Computed values

In experiments on FeB (Pnma), the saturation moment per atom is 0.56 μB (extrapolated to 0 K). We ran LDA on orthorhombic FeB (iron monoboride) (Cmcm) and found that its net magnetization is 0.00 μB per atom.